{"formula": "Mo/Ag(100), single adatom at a close-packed step", "xc": "transition-state theory on r²SCAN+rVV10", "remark": "this method missed its lab check on barriers; the adatom is metastable, as it's lower once it enters or rearranges the surface", "rate per path of hopping along the step's foot (25 °C) [s⁻¹]": 2.6e+07, "rate per path of hopping along the step's foot (100 °C) [s⁻¹]": 2.6e+08, "rate per path of hopping along the step's foot (250 °C) [s⁻¹]": 3.6e+09, "rate per path of hopping along the step's foot (400 °C) [s⁻¹]": 1.5e+10}
{"formula": "Zr/Ta(110), single adatom at a close-packed step", "xc": "transition-state theory on r²SCAN+rVV10 with PBEsol's prefactor", "remark": "this method missed its lab check on barriers; the slab's magnetism may be an artefact", "rate per path of hopping along the step's foot (25 °C) [s⁻¹]": 9.3e+06, "rate per path of hopping along the step's foot (100 °C) [s⁻¹]": 1.1e+08, "rate per path of hopping along the step's foot (250 °C) [s⁻¹]": 1.9e+09, "rate per path of hopping along the step's foot (400 °C) [s⁻¹]": 9.1e+09}
{"formula": "isolated Ni adatom at the B-type step (triangular microfacet) on Hf(0001)", "xc": "transition-state theory on r²SCAN+rVV10 with PBEsol's prefactor", "remark": "this method missed its lab check on barriers; the slab's magnetism may be an artefact; only a scale, as the barrier is under 3 kT", "rate per path of hopping along the step's foot (400 °C) [s⁻¹]": 1.1e+11}
{"formula": "single Au adatom at an A step (with a square microfacet) of Re(0001)", "xc": "transition-state theory on PBEsol with r²SCAN+rVV10's prefactor", "remark": "the same calculation in r2SCAN+rVV10 missed its lab check on barriers", "rate per path of hopping along the step's foot (25 °C) [s⁻¹]": 660, "rate per path of hopping along the step's foot (100 °C) [s⁻¹]": 57000, "rate per path of hopping along the step's foot (250 °C) [s⁻¹]": 9.4e+06, "rate per path of hopping along the step's foot (400 °C) [s⁻¹]": 1.6e+08}
{"formula": "isolated Sn adatom at the B-type step (triangular microfacet) on Cu(111)", "xc": "transition-state theory on RPBE with r²SCAN+rVV10's prefactor", "remark": "the same calculation in r2SCAN+rVV10 missed its lab check on barriers", "rate per path of hopping along the step's foot (25 °C) [s⁻¹]": 1e+08, "rate per path of hopping along the step's foot (100 °C) [s⁻¹]": 7.1e+08, "rate per path of hopping along the step's foot (250 °C) [s⁻¹]": 6.6e+09, "rate per path of hopping along the step's foot (400 °C) [s⁻¹]": 2.3e+10}
{"formula": "single Ag adatom at an A step (with a square microfacet) of Rh(111)", "xc": "transition-state theory on RPBE with PBEsol's prefactor", "remark": "the same calculation in r2SCAN+rVV10 missed its lab check on barriers", "rate per path of hopping along the step's foot (25 °C) [s⁻¹]": 2.9e+08, "rate per path of hopping along the step's foot (100 °C) [s⁻¹]": 1.9e+09, "rate per path of hopping along the step's foot (250 °C) [s⁻¹]": 1.5e+10, "rate per path of hopping along the step's foot (400 °C) [s⁻¹]": 4.9e+10}
{"formula": "a single Fe adatom at a B step (with a triangular microfacet) of Ru(0001)", "xc": "transition-state theory on RPBE with PBEsol's prefactor", "remark": "the same calculation in r2SCAN+rVV10 missed its lab check on barriers", "rate per path of hopping along the step's foot (25 °C) [s⁻¹]": 12000, "rate per path of hopping along the step's foot (100 °C) [s⁻¹]": 570000, "rate per path of hopping along the step's foot (250 °C) [s⁻¹]": 4.6e+07, "rate per path of hopping along the step's foot (400 °C) [s⁻¹]": 5.2e+08}
{"formula": "Co/Ir(100), single adatom at a close-packed step", "xc": "transition-state theory on r²SCAN+rVV10", "remark": "this method missed its lab check on barriers", "rate per path of hopping along the step's foot (25 °C) [s⁻¹]": 1.7, "rate per path of hopping along the step's foot (100 °C) [s⁻¹]": 570, "rate per path of hopping along the step's foot (250 °C) [s⁻¹]": 450000, "rate per path of hopping along the step's foot (400 °C) [s⁻¹]": 1.8e+07}
{"formula": "a single Cu adatom at an A step (with a square microfacet) of Ti(0001)", "xc": "transition-state theory on PBEsol", "remark": "the same calculation in r2SCAN+rVV10 missed its lab check on barriers; the program warned about an electronic state", "rate per path of hopping along the step's foot (25 °C) [s⁻¹]": 1.7e+07, "rate per path of hopping along the step's foot (100 °C) [s⁻¹]": 1.9e+08, "rate per path of hopping along the step's foot (250 °C) [s⁻¹]": 3e+09, "rate per path of hopping along the step's foot (400 °C) [s⁻¹]": 1.4e+10}